## trigonal CaMgMnN₂ (P3̄m1)
HSE06 results
calculated direct gap E_g^dir: 1.59 eV

## ZnIr2W2O10 (P42/mnm)
B3LYP results
calculated direct gap E_g^dir: 2.38 eV
calculated band gap including spin-orbit coupling: 1.99 eV
ρ: 9.63 g cm⁻³
energy relative to competing phases: 111 meV atom⁻¹

## tetragonal TcTe₂O₆ (P4̄2₁m)
HSE06 results
calculated direct gap E_g^dir: 2.58 eV

## AgTiNbO5 (Cm)
r²SCAN+rVV10 results
calculated direct gap E_g^dir: 1.95 eV

## CrSnF7 (Cmme)
r²SCAN+U+rVV10 results
calculated direct gap E_g^dir: 3.02 eV

## trigonal Tl₂WO₆ (P321)
B3LYP results
calculated direct gap E_g^dir: 2.56 eV
calculated band gap including spin-orbit coupling: 2.57 eV
ρ: 9.31 g cm⁻³
energy relative to competing phases: 93 meV atom⁻¹

## tetragonal Be₃P₂ (I4₁/acd)
r2SCAN results
calculated direct gap E_g^dir: 1.21 eV

## tetragonal W₂MoN₆ (I4₁/amd)
HSE06 results
calculated direct gap E_g^dir: 1.14 eV

## monoclinic La₂(Te₂O₄)(SO₄)₂ (P2₁/c)
r²SCAN+rVV10 results
calculated direct gap E_g^dir: 1.97 eV

## triclinic NiFe₂V₄B₇N₇Br₆Cl₈ (P1)
HSE06 results
calculated direct gap E_g^dir: 2.43 eV

## orthorhombic MgNi₄S₅ (C222₁)
r²SCAN+rVV10 results
calculated direct gap E_g^dir: 0.92 eV

## monoclinic Be₂GeON₂ (P2₁)
r2SCAN results
calculated direct gap E_g^dir: 4.10 eV

## trigonal PtTiO₄ (P3̄1m), no spin
r²SCAN+U results
calculated direct gap E_g^dir: 1.44 eV

## monoclinic CrRh₃O₆ (P2₁/c)
HSE06 results
calculated direct gap E_g^dir: 2.46 eV
ρ: 7.59 g cm⁻³

## rhombohedral NdCuO₃ (R3̄c)
HSE06 results
remark: 4f levels left out
calculated direct gap E_g^dir: 2.37 eV

## rhombohedral Mo₄Sb₂Te₁₁ (R3)
HSE06 results
calculated direct gap E_g^dir: 1.39 eV
calculated band gap including spin-orbit coupling: 0.92 eV